First-principles data

Q: What does LDA give for an atomically thin sheet of rhombohedral ZnPS3 in #148 (2-layer)?
A: The electron affinity is 4.16 eV.

Q: What does r2SCAN give for Ni substituting for Zn in Zn2AlTe4 in P-42m (1 in 8)?
A: The density of states within about 0.4 eV of the Fermi level is 0.500 states/eV per atom.

Q: What does optB88-vdW give for the monoclinic SrScCuTe3 (010) surface in #11 (film 8.4 angstroms in thickness)?
A: The ionization potential is 4.79 eV.

Q: What does r2SCAN give for a Sc(Ta) center (site 1 of 2) in hexagonal SrTa4O11 in #182 (substituted fraction x = 1/8)?
A: The substitution energy is 4.60 eV.

Task: estimate the r2SCAN result for CaIrNiP2 in I-4m2.
Answer: energy of formation -0.85 eV per atom

Task: estimate the LDA result for a neutral V(N) center (site 4 of 5) in monoclinic Zr8C3N5 in #8 (cell size N_atoms = 48) (remark: doubtful).
Answer: density of states within about 0.4 eV of the Fermi level 0.264 states/eV per atom

Q: What does HSE06 give for a neutral V(Ru) center in tetragonal Nb2MoRu in #123 (cell size N_atoms = 32)?
A: The density of states within about 0.4 eV of the Fermi level is 0.344 states/eV per atom.

Q: What does PBEsol give for monoclinic TiMo3W2PtAl in #6?
A: The energy of formation is -0.20 eV per atom.

Q: What does PBEsol give for a (10-10) film of Ti3Nb3GeSi2 (about 12 Å thick (on the ordered crystal's own axes), with Sn for the outermost Si)?
A: The mean distance to the nearest neighbour is 2.581 Å, the height between the outermost atoms is 10.61 Å and the distance from a replaced site to the nearest atom of the rest of the film is 2.671 Å.

Q: What does PBEsol give for orthorhombic Ga5SbAs2Se3 in #25?
A: The transverse speed of sound in a polycrystal is 2.147 km/s and the elastic Debye temperature is 243.8 K.

Q: What does PBEsol+DMFT give for Sc substituting for Pt in L12 FePt3 in Pm-3m (8.33% Sc) (remark: not the ground state)?
A: The largest lasting moment of a d shell in the paramagnet is 2.838 μB and the largest instantaneous moment of a d shell is 2.986 μB.

Q: What does r2SCAN give for the hexagonal Ti6CoSe2 (10-10) surface in #189 (film 17.8 angstroms in thickness)?
A: The density of states within about 0.2 eV of the Fermi level is 0.702 states/eV per atom, the spin polarisation near the Fermi level is 10.63 % and the largest spin moment on one atom is 1.016 μB.

Task: estimate the PBEsol result for tetragonal Ta3Se12I in #128.
Answer: energy of formation -0.55 eV per atom

Task: estimate the SevenNet-0 (machine-learned potential) result for an Ag(Mn) center (next to 6 Al and 6 Mn) in gamma2-Mn5Al8 (substituted fraction x = 1/10).
Answer: substitution energy 1.51 eV

Task: estimate the r2SCAN result for a Mg(Au) center in trigonal AcAuAsH in #156 (substituted fraction x = 1/8).
Answer: lattice constant a 4.484 Å, lattice constant c 4.600 Å, mean distance from the doped site to its nearest neighbour 1.945 Å and change in volume per atom -0.623 %

Q: What does PBEsol give for a neutral Hf vacancy (next to 6 Hf, 1 Mn and 7 Zn) in Hf6MnZn5 in Immm (24-atom cell)?
A: The mean outward shift of the defect site's first shell of neighbours is -0.137 Å and the largest shift of a host atom is 0.473 Å.